Calculated properties

H-terminated Si(100)-(2×1) (one H per dimer atom), one impact of a neutral 25 eV Kr atom, incident along the normal, aimed at a point 0.1 Å from the highest Si atom, on a line that passes 0.58 Å from H 1.4 Å above the top and 0.10 Å from Si at the top, slab at 0 K, depths below the host's highest atom, negative above it
functional: r2SCAN molecular dynamics
remark: one trajectory, not a mean
potential energy change at 48.9 fs: 8.81 eV
potential energy change at 66.6 fs: 8.53 eV
potential energy change at 148 fs: 20.14 eV
potential energy change at 268.8 fs: 15.49 eV
potential energy change at 322.9 fs: 14.62 eV
potential energy change at 395.4 fs: 13.99 eV

rearranged form of amorphous SiO2 with OH, one impact of a neutral 25 eV Ar atom, incident along the normal, on a line that passes 1.06 Å from O 2.2 Å below the top and 1.50 Å from Si 2.4 Å below the top, slab at 0 K, depths below the host's highest atom, negative above it
functional: r2SCAN molecular dynamics
remark: the total energy wasn't well conserved; one trajectory, not a mean; a learned potential made the glass
potential energy change at 36 fs: 8.98 eV
potential energy change at 46.5 fs: 13.51 eV
potential energy change at 87 fs: 12.61 eV
potential energy change at 147 fs: 12.38 eV
potential energy change at 180 fs: 10.21 eV
potential energy change at 229.5 fs: 9.18 eV

2×1-reconstructed Si0.5Ge0.5(100) with one H on each dimer atom, modified by H-to-F replacement at 4.9 per nm², recoil ejection of Ge from the surface, kick along the outward normal to the Ge atom, which has 2 Ge-Si and 1 Ge-Ge bonds to the surface and lies 2.62 Å below the highest atom, 1.22 nm² cell at 0 K, one trajectory after a recoil of 7.486 eV
functional: r2SCAN molecular dynamics
potential energy change at 11.8 fs: 0.66 eV
potential energy change at 23.8 fs: 1.97 eV
potential energy change at 38.8 fs: 3.49 eV
potential energy change at 56.8 fs: 4.66 eV
potential energy change at 79.3 fs: 5.24 eV
potential energy change at 104.8 fs: 5.56 eV

fluorinated (-111)-oriented surface of monoclinic-phase HfO2 with fluorine at 18.3 atoms per square nanometre, one impact of a neutral 75 eV Ar atom, incident along the normal, aimed at a point 0.1 Å from the highest Hf atom, on a line that passes 0.54 Å from F 1.8 Å above the top and 0.10 Å from Hf at the top, slab at 0 K, depths below the host's highest atom, negative above it
functional: r2SCAN molecular dynamics
remark: one trajectory, not a mean
potential energy change at 20.7 fs: 12.39 eV
potential energy change at 27.9 fs: 29.75 eV
potential energy change at 50.5 fs: 22.16 eV
potential energy change at 70.8 fs: 24.88 eV
potential energy change at 92.3 fs: 25.26 eV
potential energy change at 113.7 fs: 28.31 eV

initially bare Al(110), then modified (added F: 8.9 per nm²), recoil ejection of AlF from the surface, kick along the outward normal to the group AlF as a whole with ligands that it shared with its neighbours, which has 7 Al-Al and 1 F-Al bonds to the surface and whose Al lies 4.31 Å below the highest atom, 0.90 nm² cell at 0 K, one trajectory after a recoil of 6.032 eV
functional: r2SCAN molecular dynamics
potential energy change at 10.34 fs: 1.01 eV
potential energy change at 25.31 fs: 2.38 eV
potential energy change at 43.96 fs: 3.05 eV
potential energy change at 69.39 fs: 3.43 eV
potential energy change at 102.06 fs: 3.75 eV
potential energy change at 144.56 fs: 3.91 eV

hydroxylated monoclinic ZrO2(-111), with 2.3 terminal OH, 2.3 bridging OH and 2.3 H2O per nm², recoil ejection of H2O from the surface, kick along the outward normal to the group H2O as a whole, which has 1 O-Zr bond to the surface and whose O lies 0.23 Å below the highest atom, 1.33 nm² cell at 0 K, one trajectory after a recoil of 1.494 eV
functional: r2SCAN molecular dynamics
remark: may be off, as the trajectory didn't conserve energy well
potential energy change at 13.3 fs: 0.36 eV
potential energy change at 29.8 fs: 0.77 eV
potential energy change at 49.3 fs: 0.97 eV
potential energy change at 71.8 fs: 1.08 eV
potential energy change at 98.8 fs: 1.15 eV

Cl-modified GaAs(110) (3.0 Cl nm⁻² added to the bare surface), recoil ejection of GaCl from the surface, kick along the outward normal to the group GaCl as a whole with ligands that it shared with its neighbours, which has 3 Ga-As and 1 Cl-Ga bonds to the surface and whose Ga lies 1.91 Å below the highest atom, 1.35 nm² cell at 0 K, one trajectory after a recoil of 5.882 eV
functional: r2SCAN molecular dynamics
potential energy change at 16.54 fs: 1.01 eV
potential energy change at 35.43 fs: 2.29 eV
potential energy change at 59.98 fs: 2.81 eV
potential energy change at 88.41 fs: 3.27 eV
potential energy change at 125.55 fs: 3.72 eV
potential energy change at 172.67 fs: 4.18 eV

clean (110) surface of copper, recoil ejection of Cu from the surface, kick 50° from the outward normal at a random open azimuth to the Cu atom, which has 7 Cu-Cu bonds to the surface and is outermost, 0.72 nm² cell at 0 K, one trajectory after a recoil of 10.89 eV
functional: r2SCAN molecular dynamics
remark: may be off, as the trajectory didn't conserve energy well
potential energy change at 134.02 fs: 4.11 eV
potential energy change at 173.85 fs: 4.34 eV

monolayer of MoS2, then modified (S replaced by Cl: 2.9 per nm²), recoil ejection of Mo from the surface, kick along the outward normal to the Mo atom, which has 4 Mo-S and 2 Mo-Cl bonds to the surface and lies 1.90 Å below the highest atom, 1.40 nm² cell at 0 K, one trajectory after a recoil of 12.14 eV
functional: r2SCAN molecular dynamics
potential energy change at 10.57 fs: 2.35 eV
potential energy change at 24.7 fs: 5.30 eV
potential energy change at 45.03 fs: 6.11 eV
potential energy change at 69.27 fs: 7.48 eV
potential energy change at 94.61 fs: 7.49 eV
potential energy change at 115.48 fs: 7.06 eV

fluorinated bixbyite-phase In2O3 (111) surface with 3.4 bridging F per nm², recoil ejection of F from the surface, kick 25° from the outward normal at a random open azimuth to the F atom, which has 2 F-In bonds to the surface and is outermost, 1.78 nm² cell at 0 K, one trajectory after a recoil of 6.572 eV
functional: r2SCAN molecular dynamics
potential energy change at 7.82 fs: 0.64 eV
potential energy change at 15.06 fs: 1.66 eV
potential energy change at 24.56 fs: 2.74 eV
potential energy change at 35.47 fs: 3.50 eV
potential energy change at 49.54 fs: 3.93 eV
potential energy change at 64.84 fs: 4.08 eV

GaN(0001) with 0.75 ML Cl (three per four top-layer Ga atoms), recoil ejection of N from the surface, kick along the outward normal to the N atom, which has 4 N-Ga bonds to the surface and lies 2.76 Å below the highest atom, 1.05 nm² cell at 0 K, one trajectory after a recoil of 12.44 eV
functional: r2SCAN molecular dynamics
potential energy change at 49.71 fs: 9.92 eV
potential energy change at 64.56 fs: 10.02 eV
potential energy change at 76.51 fs: 10.27 eV
potential energy change at 90.89 fs: 10.26 eV

two-dimensional WSe2 monolayer, one impact of a neutral 15 eV Ar atom, incident along the normal, aimed at a point 0.1 Å from the highest atom, which is Se, on a line that passes 0.10 Å from Se at the top and 1.81 Å from W 1.7 Å below the top, slab at 0 K, depths below the host's highest atom, negative above it
functional: r2SCAN molecular dynamics
remark: one trajectory, not a mean
potential energy change at 68.4 fs: 7.32 eV
potential energy change at 86.9 fs: 4.33 eV
potential energy change at 105.4 fs: 6.71 eV
potential energy change at 151.3 fs: 9.97 eV
potential energy change at 662.5 fs: 7.03 eV